Compound; Symmetry; System; Theory; Result
ordered Mg0.5Zn0.5O; Pm, no. 6; +2.25% shear strain between [001] and [010]; rigid-ion Morse (force field); "strain energy Es 0.551 meV per atom; τ 0.660 GPa"
Mg2O6SiTi; R3, no. 146; +3% uniaxial strain along [0001]; MACE-MPA-0 (machine-learned potential); "strain energy Es 6.543 meV per atom; uniaxial stress σ (positive in tension) 7.064 GPa"
ordered InSe0.5S0.5; R3m, no. 160; +1.5% uniaxial strain along [0001], other dimensions held; LDA; "strain energy Es 0.233 meV per atom; uniaxial stress σ (positive in tension) 0.512 GPa"
SSiZr; P4/nmm, no. 129; +1.2% biaxial strain in the (001) plane; MACE-MPA-0+D3(BJ) (machine-learned potential); "strain energy Es 5.459 meV per atom; mean biaxial stress (tension positive) 4.439 GPa"